DFT results

crystal	space group	method	electron effective mass [m_e]
Rb₂Pd₃HfS₆	Fmmm	r2SCAN	0.89